First-principles data

## an isolated pair of neutral Ni and Nb atoms, lowest electronic state found, relative to the separate atoms
scalar-relativistic r2SCAN results
remark: not checked against measurements
potential energy of interaction with the atoms 1.2 Å apart: 36.80 eV
potential energy of interaction with the atoms 1.3 Å apart: 21.05 eV
potential energy of interaction with the atoms 1.4 Å apart: 11.49 eV
potential energy of interaction with the atoms 1.5 Å apart: 5.736 eV
potential energy of interaction with the atoms 1.6 Å apart: 2.218 eV
potential energy of interaction with the atoms 1.8 Å apart: -1.175 eV

## the product complex of the gas-phase reaction Hf(N(CH3)2)3Cp + Si(OH)(NH2)3 → Hf(OSi(NH2)3)(N(CH3)2)3 + CpH, singlet; second reactant: a molecular model of a silanol on nitride; surface modeled: silicon nitride
PW6B95-D3(BJ)//ωB97X-D3(BJ) results
remark: not checked against measurements
enthalpy change from the free reactants at 298 K: -42.6 kJ/mol

## O-deficient site (V_O) with added S close to the a-Al2O3/a-InGaZnO4 interface, 5.1 Å into the amorphous Al2O3 from interface 1
HSE06 results
remark: one site in one model; includes a wider rearrangement of the stack; this method missed its lab check
ε(+4/+2) − E_VBM, a-InGaZnO4: 1.58 eV

## reaction MoH* + H* → Mo* + H2* on Mo(110)
harmonic transition-state theory on RPBE//rev-vdW-DF2 results
remark: only an estimate, as no saddle converged
log₁₀(k_1/s⁻¹), forward step, per site with θ = 1 for each adsorbed reactant, T = 200 °C: 3.7
log₁₀(k_1/s⁻¹), forward step, per site with θ = 1 for each adsorbed reactant, T = 300 °C: 5.6
log₁₀(k_1/s⁻¹), forward step, per site with θ = 1 for each adsorbed reactant, T = 400 °C: 6.9
lg(k_rev/s⁻¹) at 300 °C, site-normalised, unit coverages: 11.9

## intermediate in the aqueous cleavage of the Si-O bond of Si(OH)3-OH by H2PO4⁻, 3 further explicit waters, etchant at 1 mol/L, associative path; at this point: adduct
B3LYP-D4/C-PCM results
Si–O distance to the leaving group: 1.970 Å

## bare tetragonal SrTiO3(001), TiO2-ended
r2SCAN ΔSCF on r2SCAN+rVV10 geometries results
remark: its lab check passed, but had no case like this; the real surface's full reconstruction is left out
interior O 1s XPS peak position (ca. 4 Å deep) on a vacuum-referenced binding-energy scale calibrated with one measured line: 534.15 eV

## amorphous Si3N4 with 4.3 NH2 and 4.3 NH per 100 Å² of surface, tetrakis(tert-butoxo)hafnium adsorbed on a full inhibitor layer of acetylacetone (enol) (bound by Hacac + NH2* → C5H7O2* + NH3; 3.4 per nm²), 1.16 nm² cell
ωB97M-V//r2SCAN+rVV10 results
remark: not checked against measurements; crowded by its periodic images; one patch of a glass that a learned potential made; the slab has a lower form
energy change on adsorption of the intact molecule (negative if bound): -1.16 eV

## Pca21 Al:HfO2 (6.25% Al on the cation sublattice, 1.56% compensating V_O on the O sublattice, dopants filling adjacent (001) cation planes in sequence), stress-free, Hf30Al2O63 cell
r2SCAN results
average low-frequency dielectric constant at constant strain: 22.3
static dielectric constant for E ∥ a (long axis), clamped cell: 19.4
static dielectric tensor component ε_22 at constant strain: 23.6
κ along the polar axis c (static, fixed strain): 23.8

## H_O in a-InZnO (In:Zn = 1:1), charge +1, with H bonded to In at 1.87 Å, In at 2.08 Å, In at 2.43 Å, and 2.54 Å from the nearest O
r2SCAN results
remark: a learned potential made the glass; this method's wavenumbers just missed their lab check
maximum harmonic vibrational wavenumber of H: 1423 cm⁻¹
net atomic charge of H from Bader analysis: -0.49 e

## Si(111) bearing one Cl per top Si atom, following adsorption of 5.2 Cl per nm², reaction HCl(g) → Cl(surface) + 1/2 H2(g), 1.15 nm² cell
rev-vdW-DF2//r2SCAN+rVV10 results
remark: r2SCAN+rVV10 missed its lab check on metals; a rebuilt layer, which a real surface needn't reach
average ΔE of reaction over the coverage range from zero to the present coverage: -0.20 eV

## surface step MoOCl4* + SiH3* → MoOCl3* + SiH3Cl* on the silicon-terminated (110) face of Mo5Si3
harmonic transition-state theory on RPBE//rev-vdW-DF2 results
remark: a bond is so stretched that an adsorbate may be little more than its pieces; further bonds break past the saddle
lg(k_rev/s⁻¹) at 300 °C, site-normalised, unit coverages: -6.4

## amorphous In-Ga-Zn oxide (In:Ga:Zn = 3:1:1), O atom (bonded to 2 In and 1 Ga; 3.40 Å from the defect) at an O vacancy holding one H (charge +1; as H on metal; the missing O was bonded to 2 In and 1 Zn; nearest metals In at 1.9 Å, In at 2.2 Å, Zn at 3.0 Å, Ga at 3.2 Å and In at 3.7 Å)
r2SCAN results
remark: such values missed their lab check; a learned potential made the glass; includes a lasting rearrangement of the glass
¹⁷O QCC (C_Q): 4.65 MHz
asymmetry η_Q of the quadrupole coupling tensor: 0.88

## SiBrCl(ads) → SiBr(ads) + Cl(ads) on C54-TiSi2(131) (Si/Ti termination, a < b < c)
RPBE//rev-vdW-DF2 results
remark: not checked against measurements
Δ_rE for separately adsorbed species: 0.23 eV

## otherwise H-covered Ge0.875Sn0.125(001)-2×1, strained to the lattice of Ge (−1.9%), reaction Ge2H6(g) → GeH3* + GeH3* (dissociative adsorption) at the two atoms of one dimer (bare Ge and bare Ge), 2.56 nm² cell
RPBE//r2SCAN+rVV10 results
remark: not checked against measurements; one random arrangement of the alloy
energy of adsorption before reaction, with negative values for bound states: 0.27 eV
ΔE_rxn from the separated reactants to the product: -1.05 eV

## gas-phase dissociation AlMe(OiPr)⁺ → AlMe + OiPr⁺ (rearranged)
ωB97M-V//ωB97X-D3(BJ) results
remark: not checked against measurements
E_diss at 0 K: 2.70 eV

## Ir [Fm-3m], substitutional Rh solute on the Ir site at a coherent (111) twin boundary
r2SCAN results
QTAIM charge of Rh in the site adjacent to the fault plane: 0.11 e
nearest-neighbour distance of Rh at the site closest to the fault plane: 2.72 Å
Bader charge of Rh far from the fault: 0.14 e
Rh nearest-neighbour distance far from the fault plane: 2.72 Å
relaxation volume far from the fault: -0.5 Å³